Compound & Symmetry & Functional & Formation energy per atom [eV atom⁻¹] \\
\hline
cesium titanium oxide (CsTiO$_{2}$) & P1 & HSE06 & -2.4 \\